Calculated properties

crystal & symmetry & case & theory & remark & result & expt. \\
\hline
TiZr8 & P6/mmm & - & HSE06 & - & ΔE$_f$ 0.0 eV per atom & - \\
CoIrSi$_2$Sr & I$\bar{4}$m2 & (100) slab, 8.0 Å thick film & SevenNet-0 (machine-learned potential) & - & surface energy per unit area 1.1 J m-2 & - \\
Ag$_5$Au$_5$Ba$_2$ & Pmmm & neutral $\mathrm{v_{Ba}}$ (next to 12 Ag and 6 Au), 24-atom host supercell & optB86b-vdW & - & DOS within ~0.4 eV of E$_F$ 0.323 states/eV per atom & - \\
Mg$_2$O$_7$Zn$_5$ & C2/m & $\mathrm{Ga_{Zn}}$ (site 1 of 3), 1-in-15 replacement & HSE06 & doubtful: it includes the strain energy of another functional's geometry & substitution energy 1.0 eV & - \\
MgPb3S4 & R-3m & (11-20) surface, 4.0 Å film & PET-MAD-S 1.6 (machine-learned potential) & - & surface energy per unit area 0.2 J m-2 & - \\
HfIrNb$_2$O$_8$ & Cmmm & (010) slab, 10.2 Å thick film & PBEsol & - & surface energy per unit area 0.8 J m-2 & - \\
B$_{12}$CaSn & Fm$\bar{3}$m & - & HSE06 & - & calculated max. energy gap near E$_F$ 0.918 eV; calculated E$_{gap}$ (HOMO-LUMO) 0.918 eV & - \\
Al$_4$AsN$_2$P & P3m1 & (11$\bar{2}$0) slab, 5.3 Å thick film & LDA & - & electron affinity 4.0 eV & - \\
CoGa$_4$Sc$_5$ & P4/mmm & (110) slab, 6.8 Å thick film & PBEsol & - & DOS within ~0.2 eV of E$_F$ 0.902 states/eV per atom; largest atomic spin magnetic moment 0.338 μB & - \\
orthorhombic-I hafnia & - & - & r²SCAN & - & calculated direct gap E$_g$,dir 5.004 eV & HfO2 (phase not stated): smallest direct gap 5.9 eV \\
AuPd$_2$Si$_4$ & R$\bar{3}$m & (10$\bar{1}$1) slab, 10.0 Å thick film & PBEsol & - & surface energy per unit area 1.0 J m-2 & - \\
Te$_6$Zr$_5$ & P$\bar{3}$m1 & $\mathrm{Br_{Te}}$ (site 3 of 3), 1-in-18 replacement & OFR2 & doubtful: it includes the strain energy of another functional's geometry & substitution energy 0.2 eV & - \\
ZnGa2Se4 & Cm & - & r2SCAN+D3(BJ) & - & DOS within ~0.4 eV of E$_F$ 0.109 states/eV per atom & - \\
Se$_5$TeZn$_6$ & P31m & - & Stillinger-Weber (force field) & - & bulk elastic modulus 69 GPa & - \\
CaMg2Tl4Al2 & C2/m & - & MACE-MPA-0 (machine-learned potential) & - & mean atomic volume 26 A^3/atom & - \\
RbSnCl3 & R-3 & - & HSE06 & - & calculated max. energy gap near E$_F$ 4.615 eV; calculated E$_{gap}$ (HOMO-LUMO) 4.615 eV & - \\